Computed values

At the DFT-r2SCAN level, a substitutional W impurity at the Hf site complexed with a native O interstitial in monoclinic hafnium(IV) oxide [P2<sub>1</sub>/c] (charge 0) (remark: such values missed their lab check, which had only other elements; the frozen core may make Hf's shifts 10 to 20% too large) shows a defect-induced change in the 4f binding energy of one hafnium atom 2.6 Å from the center of the defect (initial-state model, relative to the perfect crystal) of 0.09 eV, a defect-induced change in the 4f binding energy of one hafnium atom 2.7 Å from the center of the defect (initial-state model, relative to the perfect crystal) of 0.45 eV and a defect-induced change in the 4f binding energy of one hafnium atom 4.5 Å from the center of the defect (initial-state model, relative to the perfect crystal) of 0.24 eV. According to DFT-r2SCAN, a substitutional Y impurity at the Zr site complexed with H in an interstitial position in hafnium zirconate [Pc] (polar orthorhombic phase, Hf and Zr in alternate (001) planes, charge 0) (remark: such values missed their lab check, which had only other elements) has a defect-induced change in the 4f binding energy of one hafnium atom 2.9 Å from the center of the defect (initial-state model, relative to the perfect crystal) of 0.03 eV, a defect-induced change in the 4f binding energy of one hafnium atom 3.1 Å from the center of the defect (initial-state model, relative to the perfect crystal) of 0.10 eV and a defect-induced change in the 4f binding energy of one hafnium atom 3.2 Å from the center of the defect (initial-state model, relative to the perfect crystal) of -0.03 eV.